DFT results

Calculations on ScGaMgO4 (space group R3m) ((10-10) biaxial strain, ε = +4.5%) with GGA-PBE yield an average volume per atom of 12 Å3/atom.
Calculations on LuGaO3 (space group P63cm) with SevenNet-l3i5 (machine-learned potential) yield an average volume per atom of 12 Å3/atom.